{"formula": "scheelite-type YVO4", "sg": "I41/a", "case": "Te substituting for Y, 1 in 4", "xc": "r²SCAN+D3(BJ)-ATM", "ΔE_sub [eV]": 9.63}
{"formula": "InGaZnO4 (IGZO)", "sg": "R3m, no. 160", "case": "Bi on the In site (Bi_In), sublattice concentration 1/4", "xc": "r2SCAN meta-GGA", "ΔE_sub [eV]": 2.21}
{"formula": "Ga3Al2N4P", "sg": "Cm", "case": "Hg substituting for Al (site 1 of 2), 1 in 6", "xc": "DFT (PBEsol)", "ΔE_sub [eV]": 4.45}
{"formula": "PdCu6", "sg": "R-3m, no. 166", "case": "Pt on the Cu site (Pt_Cu) (site 3 of 3), sublattice concentration 1/24", "xc": "HSE06 hybrid DFT", "ΔE_sub [eV]": -0.67}